{"formula": "Zn2CdHgS3Se", "sg": "Pm, No. 6", "case": "(001) in-plane biaxial strain of -2.4%", "xc": "PET-OMAD-S (machine-learned potential)", "softest optical mode frequency at q = 0 (negative if unstable) [cm-1]": 20.22}
{"formula": "CsRbPtH2", "sg": "R3m, No. 160", "xc": "DFT (PBEsol)", "average electron effective mass [m0]": 0.69}
{"formula": "MgCd3S2Te2", "sg": "Pm, No. 6", "xc": "DFT (r2SCAN)", "remark": "without LO-TO splitting", "highest-frequency Γ mode without LO–TO splitting [cm-1]": 338}
{"formula": "Cs2Al2As2S", "sg": "C2/m", "case": "at 2 GPa", "xc": "PET-OMat-S (machine-learned potential)", "softest optical mode frequency at q = 0 (negative if unstable) [cm-1]": 46.85}
{"formula": "SiCO4", "sg": "P1, No. 1", "xc": "DD-PBE0", "calculated band-gap energy [eV]": 10.97}
{"formula": "WCu3Al4", "sg": "Cmmm, No. 65", "xc": "DFT (PBEsol)", "remark": "without LO-TO splitting", "highest-frequency Γ mode without LO–TO splitting [cm-1]": 343}
{"formula": "Ba2CuAgCd2S5", "sg": "Cm, No. 8", "xc": "PET-OMAD-S+D3(BJ) (machine-learned potential)", "Voigt–Reuss–Hill shear modulus [GPa]": 23.66, "Hill-averaged Young's modulus [GPa]": 61.83, "highest zone-center phonon frequency of the computed cell [cm-1]": 312.1, "alloy formation enthalpy from the C2/m parent compounds Ba2Cu2Cd2S5 and Ba2Ag2Cd2S5 [meV atom⁻¹]": -0.244, "ν (Hill average)": 0.307, "polycrystalline longitudinal elastic wave velocity vl [km/s]": 3.820}
{"formula": "delafossite PdCoO2", "sg": "R-3m, No. 166", "xc": "DFT (PBEsol)", "electronic DOS in a window of about ±0.2 eV centered on the Fermi energy [states/eV per atom]": 0.195, "average electron speed at the Fermi level [10⁵ m/s]": 4.393, "Voigt–Reuss–Hill shear modulus [GPa]": 89.59, "Hill-averaged Young's modulus [GPa]": 238.3, "C11 [GPa]": 332.8, "C12 [GPa]": 143.8}
{"formula": "iron dicarbide (FeC2)", "sg": "Immm, No. 71", "xc": "DFT (PBEsol)", "theoretical density [g cm⁻³]": 5.941, "mean NN distance [Å]": 1.564, "lattice parameter a [Å]": 2.539, "cell length b [Å]": 4.079, "lattice parameter c [Å]": 4.311, "mean radius of the first coordination shell around the carbon site [Å]": 1.376}
{"formula": "V2PdN", "sg": "R3m, No. 160", "xc": "DFT (r2SCAN)", "phonon resistivity ρph perpendicular to c at T = 300 K [μΩ-cm]": 23.51, "phonon contribution to the c-axis resistivity at 300 K [μΩ-cm]": 44.56, "λe-ph": 0.372, "electron mean free path λ (300 K) [nm]": 4.853}
{"formula": "Ga5AlPBi5", "sg": "P3m1", "xc": "DFT (PBEsol)", "softest optical mode frequency at q = 0 (negative if unstable) [cm-1]": 20.66}
{"formula": "CdAlAsSe", "sg": "R3m, No. 160", "case": "(0001) in-plane biaxial strain of -1%", "xc": "SCAN", "elastic strain energy [meV atom⁻¹]": 2.003, "mean biaxial stress (tension positive) [GPa]": -1.182}